* Sr₂HfBiO₆ (space group P2₁/c, #14), (010)-oriented surface, thickness t = 11.9 Å: DFT-HSE06 calculated energy band gap 2.5 eV
* Ta4InPbC2 (space group Amm2): DFT-r2SCAN calculated energy band gap 0.0 eV
* TaPd2 (space group Immm): r²SCAN+SOC calculated energy band gap 0.0 eV
* RuIn3 (space group Pnma), (100) surface, 10.9 Å film: DFT-PBEsol calculated energy band gap 0.0 eV
* CaAgGe₂ (space group Pnma, #62): HISS calculated energy band gap 0.0 eV
* ullmannite-type IrBiTe, (001)-oriented surface, thickness t = 9.8 Å: DFT-HSE06 calculated energy band gap 0.4 eV
* KTlS (space group P2₁/m, #11): r²SCAN+SOC calculated energy band gap 1.7 eV
* Y2NiZn (space group P4/mmm), (110) surface, 7.2 Å film: DFT-HSE06 calculated energy band gap 0.0 eV
* PdNiGe₂ (space group P2₁/m, #11), (010)-oriented surface, thickness t = 7.0 Å: HISS calculated energy band gap 0.0 eV
* CdPbAsSb (space group I212121): TM calculated energy band gap 0.0 eV
* PtCu4 (space group I4/mmm): HSE12s calculated energy band gap 0.0 eV
* WAlN₂ (space group P3m1, #156): DFT-PBEsol calculated energy band gap 0.0 eV